First-principles data

We ran ωB97M-V//r2SCAN+rVV10 on the reaction PH3(g) + H* → PH2* + H2(g) (exchange with a surface group; the two bonds swap partners) at a surface Si atom on Si(001)-(2×1)-H surface with the in-plane lattice strained −1.5% from its unstrained value (periodic surface cell, 2.29 nm²) (remark: not checked against measurements) and found that its adsorption energy of the reactant before it reacts (negative values mean binding) is -0.26 eV, its reaction energy after desorption of the gaseous product, relative to the separated reactants is -0.21 eV, its reaction energy to the adsorbed product state, referenced to the separated reactants, before desorption is -0.26 eV and its ΔE_des of the gaseous product is 0.05 eV.